DFT results

Compound  Space group  measured  Functional  Result
cubic Y12Pd6In  Im-3, no. 204  -  r2SCAN  interband ε2 (3 eV) 8.5; interband ε2 (5 eV) 6.6
monoclinic C12H12N2OS  P2_1, no. 4  -  r2SCAN+rVV10  energy above hull 183 meV/atom; cohesive energy 4.96 eV/atom; density 1.45 g/cm³
Ag2Se  Pnma  Ag2Se (P212121): Debye temperature = 141 K (298 K)  r2SCAN  bulk over shear modulus 4.10; longitudinal sound speed 3.22 km/s; transverse sound speed 1.38 km/s; mean sound speed 1.56 km/s; Debye temperature 170 K; minimum lattice thermal conductivity 0.45 W/(m K)
monoclinic Tl3InNp2S6  C2/m, no. 12  -  HSE06  calculated least direct gap 0.99 eV
KCeCu2F8  I422  -  r2SCAN+U  quadrupole coupling size (Cu) 64.0 MHz; highest NQR line (Cu) 32.0 MHz; field gradient Vzz (F) 9.08 ×10²¹ V/m²; field gradient's asymmetry (F) 0.28
tetragonal Sr2Pd4ZnGe3  P-4m2, no. 115  -  r2SCAN  volume 20 Å³ per atom
monoclinic Ga(HF2)F2  C2/c, no. 15  -  r2SCAN+rVV10 shifted to the HSE06 gap  refractive index at 589 nm (along b) 1.43; refractive index at 589 nm (nearly perpendicular to the ab plane) 1.43; refractive index at 589 nm (at 10° from a) 1.48
cubic K2ZrIrO6  Fm-3m, no. 225  -  r2SCAN  energy of formation -2.1 eV per atom
hexagonal Y3PtAl3Sn2  P-62m, no. 189  -  r2SCAN  permittivity at 633 nm (ε1) 8.8; permittivity at 633 nm (ε2) 22
rhombohedral Ba6Tc2ON6  R-3, no. 148  -  r2SCAN  site moments (Ba) 0.03 μB; site moments (Tc) 0.18 μB; site moments (O) 0.03 μB
tetragonal CuIn5Te8  P-42m, no. 111  -  r2SCAN+rVV10  bulk modulus 31 GPa
tetragonal TlFe(PO4)2  I-4m2, no. 119  -  r2SCAN+U shifted to the HSE06 gap  refractive index at long wavelengths 1.95; electronic permittivity 3.81; refractive index at 589 nm 2.02; birefringence at long wavelengths 0.117; birefringence at 589 nm 0.135; Abbe number 16
orthorhombic Y6IrZn5  Cmmm, no. 65  -  r2SCAN  energy of formation -0.5 eV per atom
monoclinic Na2AgPtO4  P2/m, no. 10  -  r2SCAN  calculated least direct gap 0.65 eV; calculated band gap with spin-orbit coupling 0.46 eV
monoclinic K3SrCe2S6  C2/m, no. 12  -  HSE06  sizes of the largest moments within atomic spheres (Ce) 0.63 μB
olivine-type Mg2SnSe4  -  -  HSE06  calculated band gap 2.4 eV